DFT results

According to WC, TiYAl<sub>2</sub>O<sub>6</sub> in P-3m1 (under +6.75% shear between [1-100] and [0001]) (remark: doubtful: the average over energy may be far from the value at the Fermi level itself, and can even change the other way) has a density of electronic states g(E) within roughly 0.2 eV on either side of the Fermi level of 0.269 states/eV per atom.

At the GGA-PBE level, Au<sub>4</sub>InGe in P-6m2 (cell parameters taken from Cu<sub>4</sub>InGe) shows a calculated energy gap of 0.00 eV.